DFT results

the (10-10) Sn2In3RhSr3 surface (P-62m, no. 189) (6.7 Å thick) was studied in r2SCAN+SOC, where its workfunction equals 3.39 eV.

A sheet of MnSbTe (P3m1, no. 156) (N = 2 layers) was studied in LDA (remark: doubtful), where its workfunction equals 5.03 eV.

the (101) Zn2Cu4Ca surface (I4/mmm, no. 139) (3.9 Å thick) was studied in SOGGA (remark: doubtful), where its workfunction equals 4.29 eV.

Within r2SCAN, the (110) AuPdCa2 surface (Fm-3m, no. 225) (5.0 Å thick) is found to have a workfunction of 2.59 eV.

the (001) AgPt4 surface (C2/m, no. 12) (6.0 Å thick) was studied in LDA, where its workfunction equals 6.31 eV.

the (11-20) ZnHf2C surface (R-3m, no. 166) (9.7 Å thick) was studied in r2SCAN+D3(BJ), where its workfunction equals 3.29 eV.

the (110) RuW4V5 surface (P4/mmm, no. 123) (8.6 Å thick) was studied in AM05, where its workfunction equals 4.36 eV.

the (101) CuNi5 surface (P4/mmm, no. 123) (4.8 Å thick) was studied in rMS-RPBEl, where its workfunction equals 4.43 eV.

Within HSE06, the (110) Pt8Ru surface (I4/mmm, no. 139) (11.7 Å thick) is found to have a workfunction of 5.72 eV.

the (100) GaRuMg surface (Amm2, no. 38) (6.3 Å thick) was studied in HISS, where its workfunction equals 4.35 eV.

the (110) CuY5Te4 surface (I4/m, no. 87) (13.4 Å thick) was studied in HSE06, where its workfunction equals 3.44 eV.

A (0001) film of CoRh2 (roughly 13 Å in thickness, a {111} face of the cubic parent, outermost rhodium substituted with silver) was studied in PBEsol, where its workfunction equals 4.93 eV.

Within r2SCAN, the (10-10) Mn3Ti2Si surface (P6_3/mmc, no. 194) (8.2 Å thick) (remark: doubtful) is found to have a workfunction of 4.47 eV.

the (010) AgPt5Ca6 surface (Cmmm, no. 65) (22.0 Å thick) was studied in HISS, where its workfunction equals 2.88 eV.

the (101) PdFe4Hf5 surface (P4/mmm, no. 123) (12.1 Å thick) was studied in PBEsol, where its workfunction equals 4.03 eV.

Within vdW-DF3-opt1, a (110) film of AlNiSc2 (~9 Å thick) is found to have a workfunction of 3.88 eV.

the (11-20) Zn4Rh2GeSi surface (P-6m2, no. 187) (4.1 Å thick) was studied in r2SCAN, where its workfunction equals 4.65 eV.

Within HSE06, the (001) surface of Mo3Pd2N (P4132) (8.5 Å film) is found to have a workfunction of 4.26 eV.

A (110) film of Fe2MnGe (around 8 angstroms thick, outermost iron swapped out for ruthenium) was studied in HSE06 (remark: doubtful), where its workfunction equals 4.58 eV.

Within r2SCAN+SOC, the (100) Cu2YSi2 surface (I4/mmm, no. 139) (7.9 Å thick) is found to have a workfunction of 4.18 eV.

The (010) surface of Ag5Cu4 (Fmm2) (5.9 Å film) was studied in PBEsol, where its workfunction equals 4.49 eV.

the (11-20) MoZr2HfC4 surface (R3m, no. 160) (4.8 Å thick) was studied in PBEsol, where its workfunction equals 3.72 eV.

Within PBEsol, the (110) Sc4PS4 surface (I4/m, no. 87) (11.5 Å thick) is found to have a workfunction of 3.85 eV.

Within r2SCAN+SOC, the (010) InAuPt2La3Mg2 surface (Amm2, no. 38) (6.6 Å thick) is found to have a workfunction of 2.76 eV.

The (110) surface of Mo2AsS2 (P21/m) (11.2 Å film) was studied in vdW-DF2 (remark: doubtful: the cell's symmetry or starting geometry may have kept it from a lower structure), where its workfunction equals 4.38 eV.

Within HSE06, the (110) surface of Ru2Ir3Zn (P4/mmm) (11.5 Å film) is found to have a workfunction of 5.23 eV.

The (110) surface of TaVW4 (P4/mmm) (8.9 Å film) was studied in HSE06, where its workfunction equals 4.82 eV.

A (001) film of MoNb2Ti4 (film thickness ca. 12 Å, Miller–Bravais indices {11-20} in the hexagonal parent, V substitution at the outermost Nb positions) was studied in r2SCAN, where its workfunction equals 4.08 eV.

the (001) Ti3WO8 surface (Immm, no. 71) (10.0 Å thick) was studied in HSE12s (remark: doubtful: this k-mesh is coarse for a metal), where its workfunction equals 4.39 eV.

Within PBEsol, the (110) surface of Ir5CuAl4 (P4/mmm) (8.4 Å film) is found to have a workfunction of 5.14 eV.

the (100) IrUSi3 surface (I4mm, no. 107) (4.1 Å thick) was studied in PBEsol, where its workfunction equals 4.52 eV.

the (10-10) Au3Rh2Y3 surface (P-62m, no. 189) (6.2 Å thick) was studied in r2SCAN, where its workfunction equals 3.45 eV.